Simulation summary

The reaction InMe2* → InMe* + Me* (further dissociation; following InMe3 → InMe2* + Me*; the grafted In is bonded to two O of the surface) on clean ZnO(10-10) (wurtzite) (A = 1.34 nm² per surface cell) was studied in r²SCAN+rVV10, where its net Bader charge of the reacting O atom at the saddle point equals -1.28 e, its net Bader charge of the reacting Zn atom at the saddle point equals 1.10 e, its net Bader charge of the reacting In atom at the saddle point equals 1.56 e and its net Bader charge of the reacting C atom at the saddle point equals -0.34 e.